Simulation summary

* LiYS$_{2}$ [R$\bar{3}$m, No. 166], in the unit cell of LiYSe$_{2}$: HSE06@PBE calculated lowest direct bandgap 4.256 eV